Calculated properties

DFT-HSE06 predicts that a W atom occupying a Ta lattice site (W_Ta) in TaNi2Al5 intermetallic [No. 139] (1 in 5) (remark: doubtful: it includes the strain energy of another functional's geometry) has a substitution energy of 1.3 eV.
DFT-r2SCAN predicts that AuCu2SiS4 (100) [No. 121] (5.4 Å film) has a density of states within about 0.2 eV of the Fermi level of 0.860 states/eV per atom.
DFT-r2SCAN gives an Os atom occupying a Fe lattice site (Os_Fe) in TiNbFe4 intermetallic [No. 216] (1 in 16) (remark: doubtful) a substitution energy of -0.4 eV.
MACE-MPA-0 (machine-learned potential) gives a neutral Zn-on-Cu antisite (site 1 of 3) in Sc3Cu2Zn [P-3m1] (36-atom cell, from the pure elements) a defect formation energy of -0.1 eV.
DFT-r2SCAN predicts that a (010) slab of plutonium (Pu) [No. 70] (12.4 Å film) has a surface energy of 2.1 J/m2.
BEEF-vdW predicts that a (11-20) slab of magnesium cadmium mercury telluride (MgCd2HgTe4) (about 9 Å thick) has an ionization energy of 5.5 eV.
DFT-PBEsol predicts that Ga2AlP2Sb [No. 44] has a mean electron mass of 0.20 m_e.
TASK predicts that Ti2Si3C5 [I-4m2] has a calculated widest gap near the Fermi level of 0.780 eV and a calculated gap between filled and empty levels of 0.780 eV.
DFT-r2SCAN predicts that a neutral native Rb interstitial (Rb_i) in rubidium nickel fluoride (Rb3NiF7) [No. 127] (44-atom cell) has a largest shift of a host atom of 1.119 Å.
DFT-HSE06 gives Br substituting for Se (site 2 of 2) in Zn4SSeTe2 [R3m] (1 in 6) a substitution energy of 1.7 eV.
SevenNet-0 (machine-learned potential) gives strontium calcium aluminum oxide (Sr3CaAl4O10) [No. 1] an energy of formation of -3.0 eV/atom.
r2SCAN+D3(BJ)-ATM gives Sc substituting for In in InAl2BN4 [P-42m] (1 in 8) a calculated widest gap near the Fermi level of 2.648 eV and a calculated gap between filled and empty levels of 2.648 eV.
DFT-r2SCAN gives Zr2AgS4 [I41/amd] a density of states within about 0.4 eV of the Fermi level of 0.393 states/eV per atom.
DFT-HSE06 predicts that neutral Al on the Au site (Al_Au) (site 2 of 3) in Ba4Au3Al intermetallic [No. 25] (32-atom cell) has a density of states within about 0.4 eV of the Fermi level of 0.677 states/eV per atom.
vdW-DF2 gives the (001) surface of Sc3Te4 [C2/m] (18.8 Å film) (remark: doubtful: it includes the strain energy of another functional's geometry) a surface energy of 0.9 J/m2.
DFT-HSE06 predicts that a neutral native Ba interstitial (Ba_i) in sodium barium tantalum oxide (NaBa2Ta3O9) [No. 164] (30-atom cell) has a density of states within about 0.4 eV of the Fermi level of 0.178 states/eV per atom.
DFT-r2SCAN predicts that a neutral Co vacancy (Vac_Co) in V2MoCo intermetallic [No. 225] (32-atom cell) has a mean outward shift of the defect site's first shell of neighbours of -0.029 Å and a largest shift of a host atom of 0.029 Å.
r2SCAN+D3(BJ) gives Sr3CaRu2O9 [P21/c] (remark: not the ground state; doubtful: it includes the strain energy of another functional's geometry) an energy of formation of -2.4 eV/atom.
DFT-HSE06 predicts that a La atom occupying a Sr lattice site (La_Sr) in strontium scandium rhodium oxide (Sr3ScRhO6) [No. 167] (1 in 12) has a calculated widest gap near the Fermi level of 2.686 eV, a calculated gap between filled and empty levels of 0.064 eV, a net spin moment of the cell of 1 μB and a largest spin moment on one atom of 0.374 μB.
DFT-PBEsol predicts that RbPS3 (110) [No. 71] (10.7 Å film) has a surface energy of 0.1 J/m2.
HISS gives an Au atom occupying a Pt lattice site (Au_Pt) in HfRhPtZn intermetallic [No. 119] (1 in 8) a density of states within about 0.4 eV of the Fermi level of 0.242 states/eV per atom.
DFT-PBEsol predicts that neutral Al on the In site (Al_In) (site 7 of 7) in In7AlP6As2 [No. 160] (48-atom cell) has a calculated widest gap near the Fermi level of 0.345 eV and a calculated gap between filled and empty levels of 0.345 eV.
r2SCAN+D3(BJ) predicts that TiSn4S9Se [No. 1] has a calculated widest gap near the Fermi level of 0.421 eV and a calculated gap between filled and empty levels of 0.421 eV.
DFT-r2SCAN gives Ag2SnGeSi2P6 [No. 1] a density of states within about 0.4 eV of the Fermi level of 0.091 states/eV per atom, a shear modulus (Hill average) of 37.26 GPa, a Young's modulus (Hill average) of 96.97 GPa, an energy of mixing from AgGeSiP3 and AgSnSiP3 in the Cm structure of 3.668 meV/atom, a Poisson's ratio (Hill average) of 0.301 and a longitudinal speed of sound in a polycrystal of 5.534 km/s.